First-principles data

We ran DFT (PBEsol) on rock-salt lanthanum monosulfide and found that its lattice parameter along the a axis is 5.803 angstrom, its ρ is 5.810 g/cc and its mean nearest-neighbour distance is 2.902 angstrom. Experiment gives it a = 5.854 Å (cubic) and a density of 5.61 g/cm³ (cubic, 298 K).